Calculated properties

MoVS$_{2}$Se$_{2}$ (P$\bar{6}$m2), neutral Se-on-S antisite defect, 24-atom cell, from the pure elements / rVV10 / defect formation energy: 0.5 eV
rubidium magnesium iridium chloride (RbMgIrCl$_{6}$) (P312), (11$\bar{2}$0) facet, 6.3 Å film / DFT (LDA) / ionization potential (IP): 6.3 eV
intermetallic PtGaAl$_{4}$ (I4$_{1}$/amd), (1 1 0) facet, 4.2 Å film / DFT (r2SCAN) / DOS near E$_{F}$ (about ±0.2 eV): 0.365 states/eV per atom
intermetallic Ta$_{8}$Co (I4/mmm), (1 1 0) facet, 20.3 Å film / DFT (r2SCAN) / average nearest-neighbor distance: 2.743 Å / height difference between the highest and lowest nuclei in the film: 18.05 Å / minimum atomic pair distance r$_{min}$: 2.566 Å
intermetallic HfTi$_{2}$Zn$_{3}$ (P4/mmm), (1 0 1) facet, 12.0 Å film / hybrid DFT (HSE06) (remark: doubtful: it includes the strain energy of another functional's geometry) / surface energy per unit area: 2.1 J m⁻²
Pb3SSeTe (C2/m, monoclinic), P_S, substituted fraction x = 1/6 / DFT-PBEsol / substitutional energy: 1.7 eV
Bi2Ir (C2/m, monoclinic), (001) facet, thickness t = 11.4 Å / hybrid DFT (HSE06) / DOS near E$_{F}$ (about ±0.2 eV): 0.392 states/eV per atom
Al2O3 (Pbcn) / DFT (r2SCAN) / length of lattice vector a: 7.011 Å / b lattice parameter: 4.796 Å / c-axis length: 4.935 Å / volumetric mass density: 4.081 g/cm3 / average nearest-neighbor distance: 1.857 Å / mean nearest-neighbour (NN) distance of aluminum for a coordination number of 6: 1.924 Å; vs observed: Al2O3 (phase not stated): density 4 g/cm³ (300 K)
intermetallic MgNi$_{3}$ (P6$_{3}$/mmc) / hybrid DFT (HSE06) / DOS near E$_{F}$ (about ±0.2 eV): 0.348 states/eV per atom / spin polarisation in the vicinity of the Fermi level: -50.60 % / maximum spin magnetic moment on a single atom: 0.641 Bohr magnetons
Sr2Rh4BiSb3 (C222) / hybrid DFT (HSE06) / DOS near E$_{F}$ (about ±0.4 eV): 0.472 states/eV per atom
zinc tungsten nitride (ZnWN$_{2}$) (P6$_{3}$/mmc), (11$\bar{2}$0) facet, 5.8 Å film / DFT-PBEsol / surface energy per unit area: 2.8 J m⁻²
gunningite (H$_{2}$ZnSO$_{5}$), neutral Zn-on-S antisite defect, 36-atom cell / DFT (r2SCAN) / total spin moment per cell: 4 Bohr magnetons / maximum spin magnetic moment on a single atom: 0.842 Bohr magnetons